First-principles data

With r2SCAN meta-GGA, we obtain for an O atom (of a hydroxyl; neighbours Ga at 2.08 Å (which has 6 O), In at 2.11 Å (5 O), In at 2.46 Å (5 O); H at 0.969 Å; 0.97 Å from the defect) at interstitial H (charge -1; as a hydroxyl; nearest metals In at 2.4 Å, Ga at 2.5 Å, Ga at 2.7 Å, In at 2.8 Å and In at 2.8 Å) in amorphous In-Ga-Zn oxide (In:Ga:Zn = 1:4:1) (remark: such values missed their lab check; a learned potential made the glass; metals trap two of the electrons, and in HSE06 such forms are almost never as stable as charge +1; includes a lasting rearrangement of the glass) a quadrupole coupling C_Q of ¹⁷O of -6.78 MHz and a field-gradient asymmetry η of 0.63. With r²SCAN with semicore states, we obtain for an O atom (bonded to 1 In and 2 Ga at 1.82 to 2.09 Å) in amorphous oxide of In and Ga in the atomic ratio 1:1 (no defects, quench #6) (remark: such values missed their lab check; a learned potential made the glass) a quadrupole coupling C_Q of ¹⁷O of 5.09 MHz.